DFT results

| crystal | space group | theory | magnetic moment per atom [μ_B/atom] |
|---|---|---|---|
| YMn₂Al₃ | P6/mmm | MS2 | 0.97 |